DFT results

Task: estimate the DFT (r2SCAN) result for the largely disordered La3Os/hafnium silicate interface (remark: a learned potential made the glass; this method failed its lab check).
Answer: effective work function of the metal on the dielectric 3.494 eV

Q: What does DFT (r2SCAN) give for the largely disordered Hf3Cu/hafnium oxide interface (remark: a learned potential made the glass; this method failed its lab check)?
A: The effective work function of the metal on the dielectric is 3.573 eV.

Q: What does DFT (r2SCAN) give for the crystalline W3MoN4/hafnium oxide interface, with 7 interfacial O atoms per nm² (remark: a learned potential made the glass; this method failed its lab check)?
A: The effective work function of the metal on the dielectric is 5.306 eV.

Task: estimate the DFT (r2SCAN) result for the largely disordered IrTl/hafnium oxide interface, with 4.5 interfacial O atoms per nm² (remark: a learned potential made the glass; this method failed its lab check).
Answer: effective work function of the metal on the dielectric 5.044 eV

Task: estimate the DFT (r2SCAN) result for the crystalline Ta3WN4/zirconia interface (remark: a learned potential made the glass; this method failed its lab check).
Answer: effective work function of the metal on the dielectric 4.167 eV

Q: What does DFT (r2SCAN) give for the largely disordered Mg3Ba/hafnium oxide interface, with 4.5 interfacial O atoms per nm² (remark: a learned potential made the glass; this method failed its lab check)?
A: The effective work function of the metal on the dielectric is 3.265 eV.

Task: estimate the DFT (r2SCAN) result for the ruthenium/zirconia interface (remark: a learned potential made the glass; this method failed a lab check: effective work function on HfO₂).
Answer: effective work function of the metal on the dielectric 4.411 eV

Q: What does DFT (r2SCAN) give for the Ni3Sn/alumina interface (remark: a learned potential made the glass; this method failed a lab check: effective work function on HfO₂)?
A: The effective work function of the metal on the dielectric is 4.361 eV.

Task: estimate the DFT (r2SCAN) result for largely disordered AgBa on amorphous ZrO2 (remark: a learned potential made the glass; this method failed its lab check).
Answer: effective work function of the metal on the dielectric 3.600 eV

Q: What does DFT (r2SCAN) give for the crystalline W3AlN4/zirconia interface (remark: a learned potential made the glass; this method failed its lab check)?
A: The effective work function of the metal on the dielectric is 4.309 eV.

Task: estimate the DFT (r2SCAN) result for the crystalline Nb3Ta/hafnium silicate interface, with 7 interfacial O atoms per nm² (remark: a learned potential made the glass; this method failed its lab check).
Answer: effective work function of the metal on the dielectric 4.364 eV

Task: estimate the DFT (r2SCAN) result for the crystalline Ni3Ir/zirconia interface (remark: a learned potential made the glass; this method failed its lab check).
Answer: effective work function of the metal on the dielectric 4.675 eV

Q: What does DFT (r2SCAN) give for CaW on amorphous Al2O3 (remark: a learned potential made the glass; this method failed a lab check: effective work function on HfO₂)?
A: The effective work function of the metal on the dielectric is 3.330 eV.

Task: estimate the DFT (r2SCAN) result for the AlZr/silica interface (remark: a learned potential made the glass).
Answer: effective work function of the metal on the dielectric 3.795 eV, Φm,vac (separated metal slab) 3.850 eV and work of separation with slabs frozen at the interface geometry 1.105 J/m²

Q: What does DFT (r2SCAN) give for the Mo3Os/alumina interface (remark: a learned potential made the glass; this method failed a lab check: effective work function on HfO₂)?
A: The effective work function of the metal on the dielectric is 3.920 eV.

Q: What does DFT (r2SCAN) give for the crystalline calcium/hafnium oxide interface (remark: a learned potential made the glass; this method failed its lab check)?
A: The effective work function of the metal on the dielectric is 3.321 eV.

Q: What does DFT (r2SCAN) give for the crystalline technetium/hafnium oxide interface, with 4.5 interfacial O atoms per nm² (remark: a learned potential made the glass; this method failed its lab check)?
A: The effective work function of the metal on the dielectric is 4.422 eV.

Q: What does DFT (r2SCAN) give for the largely disordered Cd3Al/alumina interface, with 4.5 interfacial O atoms per nm² (remark: a learned potential made the glass; this method failed its lab check)?
A: The effective work function of the metal on the dielectric is 4.396 eV.

Task: estimate the DFT (r2SCAN) result for the largely disordered NbNi/zirconia interface, with 2 interfacial O atoms per nm² (remark: a learned potential made the glass; this method failed its lab check).
Answer: effective work function of the metal on the dielectric 4.062 eV

Task: estimate the DFT (r2SCAN) result for the largely disordered Hf3Os/hafnium oxide interface, with 2 interfacial O atoms per nm² (remark: a learned potential made the glass; this method failed its lab check).
Answer: effective work function of the metal on the dielectric 3.550 eV

Task: estimate the DFT (r2SCAN) result for the crystalline Ti3Au/hafnium oxide interface, with 4.5 interfacial O atoms per nm² (remark: a learned potential made the glass; this method failed its lab check).
Answer: effective work function of the metal on the dielectric 3.703 eV

Task: estimate the DFT (r2SCAN) result for the crystalline NbZrN2/hafnium silicate interface, with 7 interfacial O atoms per nm² (remark: a learned potential made the glass; this method failed its lab check).
Answer: effective work function of the metal on the dielectric 5.107 eV

Task: estimate the DFT (r2SCAN) result for the Sn3Y/zirconia interface (remark: a learned potential made the glass; this method failed a lab check: effective work function on HfO₂).
Answer: effective work function of the metal on the dielectric 3.758 eV

Q: What does DFT (r2SCAN) give for the AuZr/zirconia interface (remark: a learned potential made the glass; this method failed a lab check: effective work function on HfO₂)?
A: The effective work function of the metal on the dielectric is 3.715 eV.